DFT results

With r2SCAN meta-GGA, we obtain for Ti2ZnAl3 [Cmmm] a heat of formation of -0.43 eV per atom.

Calculations on Sr2CoPdO6 [P-1, no. 2] with r2SCAN+U yield a heat of formation of -1.81 eV per atom.

Calculations on C14H16N2 [P2_1/c, no. 14] with r2SCAN+rVV10 yield a heat of formation of -0.05 eV per atom.

Calculations on Tl3Cd2I7 [Pbam, no. 55] with r2SCAN+rVV10 yield a heat of formation of -0.72 eV per atom.